{"formula": "RbKBi₂O₄", "sg": "C2, no. 5", "xc": "HISS+SOC", "calculated minimum direct energy gap [eV]": 3.379, "harmonic mean of the directional hole effective masses [m_e]": 1.656}